Formula, Case, Method, Remark, Result
"aqueous cleavage of the Si-Si bond of Si(OH)-Si at a corner of a ten-atom cage cut from silicon and capped with H, as on a (111) face (a cluster model of silicon) by water", "model with 3 extra explicit waters, reacting associatively in pure water", ωB97M-V/SMD//B3LYP-D4, "this method missed its lab check; in ωB97M-V/SMD it lies below a neighboring minimum, so is no barrier from that side", ΔG(separated reactants → TS3) at 25 °C with 2 H transfers in TS3 101.0 kJ mol⁻¹
clean Ru(0001), "reaction Hf(OiPr)4 → C12H27HfO4* + H* (by C-H scission; Hf(OiPr)4 = tetraisopropoxohafnium) at a full inhibitor layer of aniline (bound by aniline → C6H6N* + ½ H2; 1.9 per nm²), less one molecule per cell,, 1.57 nm² slab cell, gas phase at 10 Pa", transition-state theory on optB88-vdW//r2SCAN+rVV10, not checked against measurements; assumes that the H is carried off; with estimated vibrations, "log10 of the net turnover frequency in s⁻¹ at 150 °C, neglecting competing reactions 2.2; log10 of the net turnover frequency in s⁻¹ at 250 °C, neglecting competing reactions 3.8; log10 of the net turnover frequency in s⁻¹ at 350 °C, neglecting competing reactions 4.0"
gas-phase electron-impact dissociative ionization TiHF₃ + e⁻ → F⁺ + TiHF₂ + 2e⁻, -, CCSD(T)//ωB97X-D3(BJ), not checked against measurements, thermodynamic threshold energy at 0 K 23.35 eV
clean W(110), "reaction Mo(NMe2)4 → Mo(NMe2)3* + NMe2* (Mo(NMe2)4 = tetrakis(dimethylamido)molybdenum) at a full inhibitor layer of (dimethylamino)trimethylsilane (bound by SiMe3(NMe2) → SiC5H14N* + ½ H2; 2.0 per nm²), 1.48 nm² surface unit cell", optB88-vdW//r2SCAN+rVV10, "not checked against measurements; a product has no bond to the surface, and might desorb; the inhibitors move aside, over an unknown barrier", "reaction energy with the products still adsorbed, referenced to the separated reactants 0.44 eV"
bare α-Al₂O₃ (0001) substrate, "O atom (bonded to C, and to Al of the surface; one of 2 alike) of intact adsorbed CoCp(CO)2, adsorption density 0.73 nm⁻²", r2SCAN+rVV10, -, d_O-C 1.17 Å; bond length between adsorbate O and surface Al 2.01 Å; vertical offset Δz from the highest non-H atom of the pre-adsorption surface 2.2 Å
amorphous In-Ga-Zn oxide (In:Ga:Zn = 2:3:1), O atom (of those within 4 Å) whose 1s level changes most at an O vacancy (charge +2), LAK ΔSCF on r2SCAN geometries, not checked against measurements; a learned potential made the glass; some sites include a lasting rearrangement of the glass, 1σ spread of the O 1s core-level binding-energy shift over 7 sites 0.39 eV
graphene-supported Rh_4 cluster, unreacted with the surface, r2SCAN+rVV10 in VASP, this method missed its lab check, energy of the heaped or upright form less the flat-lying form -0.73 eV
bare NiAl (110) substrate, "C atom (in C4F4; bonded to 2 C, and to Ni and Al of the surface) of reacted hexafluorobutadiene (split into 2 × F (on Al) and C4F4 (on Al and Ni)), adsorption density 1.08 nm⁻²", r2SCAN ΔSCF on r2SCAN+rVV10 geometries, not checked against measurements; other products may be lower, "core-level C 1s binding-energy shift (relative to C bonded to 2 C and F in gaseous C4F6, after adding the adsorbate-free surface's work function) -5.18 eV; initial-state part of the C 1s shift (relative to C bonded to 2 C and F in gaseous C4F6, after adding the adsorbate-free surface's work function) -2.01 eV; final-state (screening) part of the C 1s shift (relative to C bonded to 2 C and F in gaseous C4F6, after adding the adsorbate-free surface's work function) -3.17 eV"